First-principles data

Within transition-state theory on optB88-vdW//r2SCAN+rVV10, the reaction [C2H5O]* + Hf(NEtMe)4 → NEtMe* + [C2H5O]Hf(NEtMe)3 (Hf(NEtMe)4 = tetrakis(ethylmethylamido)hafnium) at a full inhibitor layer of ethanol (bound by EtOH → C2H5O* + ½ H2; 4.7 per nm²) on clean Cu(111) (in-plane cell area 1.48 nm², pressure of the gas 10 Pa) (remark: not checked against measurements; a surface atom is drawn up, over an unknown barrier; from a constrained structure, not a true saddle; with estimated vibrations) is found to have a base-10 logarithm of the per-site net rate in s⁻¹ at 150 °C, assuming no competing reactions of -5.7, a base-10 logarithm of the per-site net rate in s⁻¹ at 250 °C, assuming no competing reactions of -4.3 and a base-10 logarithm of the per-site net rate in s⁻¹ at 350 °C, assuming no competing reactions of -3.8.

Substitutional Si on the P site (Si_P) in zinc-blende AlP (#216) (charge state -1, free-carrier scattering neglected, defect concentration 1 × 10²⁰ cm⁻³) was studied in PBEsol (partly with r2SCAN force constants) + T-matrix and Boltzmann transport (remark: the same calculation in r2SCAN missed its lab check on dopants that give free carriers; the defect's scattering is probably a little low; the change in the bonds probably reaches beyond the atoms calculated), where its κL (300 K, defect IFC perturbation only) equals 71.2 W/mK.

vacant O site near the boundary between non-crystalline SiO₂ and non-crystalline InGaZnO₄ (a-InGaZnO₄ side of interface 2, d = 0.7 Å) was studied in r²SCAN (remark: one site in one model; a metastable level in HSE06; the glass itself may hold the carrier; the same calculation in HSE06 missed its lab check), where its Fermi level above the amorphous InGaZnO₄ VBM at which charge states +1 and 0 have equal formation energy equals 0.78 eV.

HfCl4 adsorbed on a full inhibitor layer of HCOOH (bound by HCOOH → CHO2* + ½ H2; 7.4 per nm²), less one molecule per cell, on clean W(110) (lateral cell area: 1.48 nm²) was studied in transition-state theory on optB88-vdW//r2SCAN+rVV10 (remark: not checked against measurements; with estimated vibrations), where its kB T² d ln k_des/dT for molecular desorption at 250 °C equals 1.69 eV, its common logarithm of k_des in s⁻¹ for the molecularly adsorbed species leaving intact at 150 °C equals -1.8, its common logarithm of k_des in s⁻¹ for the molecularly adsorbed species leaving intact at 250 °C equals 2.0 and its common logarithm of k_des in s⁻¹ for the molecularly adsorbed species leaving intact at 350 °C equals 4.6.

Within DFT-LDA, BaZrO₃ perovskite (biaxially strained (111) film, ε = 0%, space group C2/c, pseudo-cubic frame with a ≤ b ≤ c) (remark: the same calculation in PBEsol on the r2SCAN+rVV10 structure missed its lab check; its symmetry isn't settled) is found to have an optical dielectric constant ε_opt (E ∥ a) of 4.91, a high-frequency dielectric constant along b of 4.91 and a high-frequency relative permittivity parallel to the c axis of 4.97.

Within HSE, PdIrB (#43) (relaxed using the r2SCAN functional, c the shortest axis and b the longest) is found to have an areal ballistic conductance for transport normal to the (001) plane of 0.466 ×10¹⁵ S/m², an areal ballistic conductance for transport normal to the (100) plane of 0.458 ×10¹⁵ S/m², an areal ballistic conductance for transport normal to the (010) plane of 0.277 ×10¹⁵ S/m², an areal ballistic conductance for transport normal to the (110) plane of 0.405 ×10¹⁵ S/m², an areal ballistic conductance for transport normal to the (101) plane of 0.465 ×10¹⁵ S/m² and an areal ballistic conductance for transport normal to the (011) plane of 0.426 ×10¹⁵ S/m².

Within r2SCAN+rVV10, the reaction Cr* + CH3SH(g) → Cr(SCH3)* + H* (on O) at a top Cr atom (originally bonded to 5 O) on clean (011̄2) surface of Cr₂O₃ (lateral cell area of 1.32 nm²) (remark: not checked against measurements) is found to have a ligand uptake energy (negative = exothermic) of -1.60 eV.

Li single atom + V_S(top) + V_S(bottom), same column, in free-standing 1H-NbS₂ monolayer was studied in rev-vdW-DF2 (remark: the same calculation in r2SCAN+rVV10 missed its lab check), where its saddle-point energy for permeation relative to the free atom equals -0.76 eV, its energy relative to bulk Li at the transition state for passing through equals 0.80 eV and its energy change from an adatom on the pristine sheet to the transition state for crossing the sheet equals 2.99 eV.

Within scalar-relativistic Hartree-Fock, an isolated neutral Sr–Pt atom pair (pair energy minus the sum of the isolated-atom energies, lowest state found) (remark: not checked against measurements) is found to have an interaction energy at a separation of 0.8 Å of 645.6 eV, an interaction energy at a separation of 0.9 Å of 392.9 eV and an interaction energy at a separation of 1 Å of 241.7 eV.

Within HSE06 on r2SCAN+rVV10 geometries, a rutile cell of 16 TiO₂ formula units with 2 Ti replaced with Al and 1 O atom removed (lowest arrangement found, (001) film at -1% biaxial strain, space group Fmm2) (remark: not checked against measurements; the rutile cell can't hold a distortion that may lower it) is found to have a calculated band-gap energy of 3.5 eV.

Within r²SCAN, an O atom (neighbours Ga at 1.86 Å (which has 4 O), Ga at 1.88 Å (4 O), Ga at 1.96 Å (3 O); 2.9 Å from the defect) at an O vacancy (charge 0; the missing O was bonded to 3 Ga; nearest metals Ga at 1.4 Å, Ga at 1.5 Å, Ga at 2.3 Å, Ga at 2.7 Å and Ga at 3.4 Å) in amorphous InGaO_x (In/Ga = 1/5) (remark: not checked against measurements; a learned potential made the glass; includes a lasting rearrangement of the glass; with the core hole its sign may differ) is found to have an initial-state O 1s core-level binding energy shift relative to the O average in the defect-free film of 0.73 eV and an O 1s binding energy shift in the initial-state approximation, relative to the same atom without the defect of 0.54 eV.

Within scalar-relativistic CCSD(T), an isolated pair of neutral As and Nb atoms (lowest electronic state found, classical scattering by the repulsive part of the potential, by centre-of-mass energy) (remark: not checked against measurements) is found to have a diffusion cross section at 100 eV of 4.51 Å², a diffusion cross section at 300 eV of 2.79 Å², a diffusion cross section at 1000 eV of 1.48 Å² and a diffusion cross section at 3000 eV of 0.797 Å².

Within HSE, substitutional S on the O site (S_O) in ferroelectric NbLiO₃ (#161) (remark: a less sure level; an unsure finite-size correction; the host's gap is unsure) is found to have a (+6/+2) thermodynamic transition level above the valence band edge of 2.59 eV and a (+6/+2) thermodynamic transition level below the conduction band edge of 2.64 eV.

the reaction C2* → 2 C* on Al/Sc-terminated Al3Sc(111) precovered with 13.8 Al per nm² (simulation cell of 1.16 nm² in the surface plane) was studied in rev-vdW-DF2, where its d(C–C) at the saddle point for the bond being cleaved equals 2.10 angstrom, its modulus of the imaginary harmonic frequency of the transition structure on a rigid slab equals 244 1/cm, its net QTAIM charge on the adsorbate in the transition state equals -4.65 e and its ZPE(TS) − ZPE(reactant state) equals -0.04 eV.

the Al(CH₃)₃·HN(CH₃)₂ adduct preceding gas-phase protolysis to Al(N(CH₃)₂)(CH₃)₂ and CH₄ (in the singlet electronic state) was studied in ωB97X-D3(BJ), where its Al-C internuclear distance for the bond broken in going from reactants to products equals 1.98 angstrom, its Mayer bond index of the Al-C bond that the reaction cleaves equals 1.03, its H-N internuclear distance for the bond broken in going from reactants to products equals 1.02 angstrom, its Mayer bond index of the H-N bond that the reaction cleaves equals 0.94, its distance between the Al and N atoms that become bonded in the reaction equals 2.07 angstrom and its Mayer bond order of the new Al–N bond made by the reaction equals 0.46.

Within optB88-vdW//r2SCAN+rVV10, the reaction O-H* + SiH2(NEt2)2 → O-SiH2(NEt2)* + HNEt2 (SiH2(NEt2)2 = bis(diethylamino)silane) at a full inhibitor layer of (dimethylamino)trimethylsilane (bound by SiMe3(NMe2) + H* → SiC3H9* + C2H7N; 2.8 per nm²), less one molecule per cell, on amorphous SiO2 with 4.1 OH per nm² (1.45 nm² cell) (remark: not checked against measurements; one patch of a glass that a learned potential made; the slab has a lower form) is found to have an apparent barrier (transition state vs. separated reactants) of -0.48 eV, a transition-state energy relative to the adsorbed state of 0.53 eV, a TS energy on the inhibited surface relative to that on the uninhibited surface, each at its best site of 0.72 eV, a reaction energy to the adsorbed products, relative to the separated reactants of -1.32 eV and an overall energy change of reaction from isolated reactants to isolated products of -0.75 eV.

A vacant N site adjacent to the H interstitial (Va_N–Hᵢ) in GaN (net magnetization 0 μB (q = +2), 1 μB (q = +1)) was studied in DD-r2SCAN (remark: one charge is never the lowest (negative U); such values missed their lab check), where its vertical defect-to-conduction-band transition energy, initial charge +1 equals 2.28 eV and its Eem for hole capture at q = +1 (vertical, if radiative) equals 1.41 eV.

CHOH* → CH* + OH* on the Si-terminated (101̄1) surface of hexagonal MoSi₂ was studied in harmonic transition-state theory on r2SCAN+rVV10//rev-vdW-DF2 (remark: the same calculation in rev-vdW-DF2 missed its lab check on barriers), where its log10 k_fwd (s⁻¹) at 200 °C equals 9.1, its log10 k_fwd (s⁻¹) at 300 °C equals 9.7, its log10 k_fwd (s⁻¹) at 400 °C equals 10.2 and its log10 of the reverse reaction rate per site in s⁻¹ at unit coverages and 300 °C equals -5.7.

Within RPBE at r2SCAN's lattice, C on O's site next to S on O's site in monoclinic HfO2 (P21/c) (charge +4, at a 3-fold site of O, C1 symmetry, local vibrational mode: the 3rd highest of 3) (remark: its lab check passed, but had no case like this; may lie within the host's longitudinal optical band) is found to have a harmonic vibrational frequency of 832 1/cm.

Within optB88-vdW//rev-vdW-DF2, Co(CH₂CHCH₂)(CO)₂(a) → Co(CH₂CHCH₂)(CO)(a) + CO(a), CoAl(110), Al/Co termination (remark: the same calculation in rev-vdW-DF2 missed its lab check; an earlier saddle may be higher) is found to have an energy barrier for the surface reaction from the adsorbed initial state of 0.30 eV.

the gas-phase reaction Mo(cyclo[CH2CHCHCHCHCHCH])(CO)2 + Si(OH)(NH2)3 → MoH(cyclo[CH2CHCHCHCHCHCH])(OSi(NH2)3)(CO)2 (second reactant: a molecular model of a silanol on nitride; surface modeled: silicon nitride) was studied in PW6B95-D3(BJ)//ωB97X-D3(BJ) (remark: not checked against measurements), where its ΔHr(T = 298 K) equals -52.4 kJ/mol.

Within HSE06//r2SCAN+rVV10, one adsorbed copper atom on a dimerized Si(100)-(2×1) surface whose dimer atoms each carry a single hydrogen atom (remark: the same calculation in r2SCAN+rVV10 missed its lab check on barriers; the adatom is metastable, as it's lower once it enters or rearranges the surface; it may sink or react before it hops; may depend on the cell and k-mesh) is found to have an activation energy for adatom hopping along the easiest direction of 0.047 eV.

three-reactant thermal ALD of ruthenium on the Ru(0001) facet, with a Ru₃(CO)₁₂ dose, then a NH₃ dose, then a H₂ dose (doses: 10 Pa for 2 s then 100 Pa for 10 s then 100 Pa for 10 s, with 5 s purges) was studied in a mean-field microkinetic model on rev-vdW-DF2 (worse than guessing on published processes) (remark: this model missed its lab check; the model has no sink for the precursor's carbon, so any that stays limits growth; unlimited, CVD-like growth from an endless supply of gas, with solid C favoured), where its net Ru gain per ALD cycle at a substrate temperature of 200 °C equals 1200 atoms/nm², its net Ru gain per ALD cycle at a substrate temperature of 300 °C equals 160000 atoms/nm² and its net Ru gain per ALD cycle at a substrate temperature of 400 °C equals 140000 atoms/nm².

Within RPBE on rescaled rev-vdW-DF2 geometries, B in place of one Si atom 0.6 Å below the Si-terminated C54-TiSi2(111) surface (axes a < b < c) (remark: the same calculation in rev-vdW-DF2 missed its lab check on pure metals; the clean surface is partly reconstructed) is found to have a ΔE_sub (B from BH₃(g) − 3/2 H₂(g), Si to Si(s)) of 0.01 eV and a segregation energy relative to the equivalent site 4.4 Å below the surface (negative if this site is favored) of -0.56 eV.